Simulation summary

Crystal; Symmetry; Case; Theory; Remark; Result; observed
Ga2Al3N5; I4/mmm; -; PBEsol; -; volume 8.8 Å³/atom; -
CuNi; #166; -; WC; -; calculated band gap 0.00 eV; -
AlAsOZn; #29; -; HSE06; -; volume 16.5 Å³/atom; -
In3PtSn8; #221; -; SevenNet-l3i5 (machine-learned potential); without LO-TO splitting; top optical phonon 148 cm-1; -
LaO4Sc; #8; -; PBEsol; -; volume 12.7 Å³/atom; -
B1 chromium monocarbide; -; +1.6% biaxial strain parallel to (110), zero out-of-plane strain; PBEsol+DMFT; -; calculated band gap 0.00 eV; -
Al6N5P; #157; -; HSE06; doubtful: it includes the strain energy of another functional's geometry; energy of formation -1.25 eV/atom; -
MoAlB4; P6/mmm; -2.4% uniaxial strain along [1-100]; PBEsol; without LO-TO splitting; top optical phonon 950 cm-1; -
germanium-III; -; (001)-plane biaxial strain: +3%; r2SCAN; -; calculated smallest direct gap 0.336 eV; -
indium arsenide (InAs); #136; -; M06-2X; -; calculated smallest direct gap 3.057 eV; InAs (cubic, F-43m): band gap = 0.36 eV (300 K)
HfTiSe2Te2; P3m1; +1% biaxial strain in the (0001) plane; optB88-vdW; -; "density of states within about 0.2 eV of the Fermi level 0.296 states/eV per atom; energy relative to the unstrained cell 1.517 meV/atom; mean in-plane stress, positive in tension 1.030 GPa"; -
Cs2MoF5; P4/mmm; -; SCAN; not the ground state; net moment 0.38 μB/atom; -
CaGeO6Se; #149; -; r²SCAN+rVV10; doubtful; hole mass (harmonic mean over directions) 5.473 m_e; -
MgBe4SSe4; I-4m2; -; r2SCAN; -; volume 18.2 Å³/atom; -
H2RbSn; #5; -; r2SCAN; doubtful; hole mass (harmonic mean over directions) 1.338 m_e; -
AlHf2Si2; #71; (010)-plane biaxial strain: +0.8%; HSE03; -; volume 16.8 Å³/atom; -
Ba4CuPt2Sb4Zn; #44; -3% [001] uniaxial strain, lateral dimensions fixed; HSE06; -; calculated band gap 0.00 eV; -
Al3Au2HfNiTi2; #38; -; HSE06; -; volume 16.3 Å³/atom; -
Cd2Se5Sn2Zn; #160; -; mBEEF; -; hole mass (harmonic mean over directions) 0.951 m_e; -
Co2CuPt6W3; #65; -; PBEsol; -; bulk modulus 264 GPa; -
BaHf2O6Sr; #146; shear strain of +2.25% between the [0001] and [11-20] directions; DD-RSH-CAM; -; calculated band gap 7.53 eV; -
CsH2KS2; #6; (100)-plane biaxial strain: -2%; r²SCAN+SOC; -; calculated band gap 3.55 eV; -
Si2ZrTiO8; Cmm2; -; HSE06; -; calculated band gap 3.64 eV; -
BeZn3Te4; P-43m; +1.5% biaxial strain in the (001) plane; r2SCAN; -; "energy relative to the unstrained cell 2.826 meV/atom; mean in-plane stress, positive in tension 1.096 GPa"; -
AsBaFeO6; #149; -; HSE06; not the ground state; volume 13.4 Å³/atom; -
HfCoNiSi3; R3m; at 2 GPa; PBEsol; -; density of states within about 0.2 eV of the Fermi level 0.350 states/eV per atom; -
Cu2HgS2SeSiTe; #8; -; HSE06; -; calculated band gap 1.18 eV; -
K2PtS2; #36; -; r2SCAN; -; "lattice constant a 3.625 Å; lattice constant b 11.57 Å; lattice constant c 11.87 Å; density 4.503 g/cm³; mean distance to the nearest neighbour 2.701 Å; shortest distance from K to its first shell of neighbours 3.140 Å"; -
Al2In2N3Sb; #25; -; r2SCAN; -; energy of formation -0.46 eV/atom; -
Mn2O6Zr; #162; lattice parameters set to TiMn2O6 values; PBEsol+U; -; calculated band gap 1.88 eV; -
Hg3MgS2Se2; #160; lattice parameters set to MgCd3S2Se2 values; CAM-B3LYP+SOC; -; calculated smallest direct gap 2.667 eV; -
Mo6Ta2TiZr; #38; -1.5% biaxial strain parallel to (001), zero out-of-plane strain; r2SCAN; -; "density of states within about 0.2 eV of the Fermi level 0.790 states/eV per atom; energy relative to the unstrained cell 11.12 meV/atom; mean in-plane stress, positive in tension -7.402 GPa"; -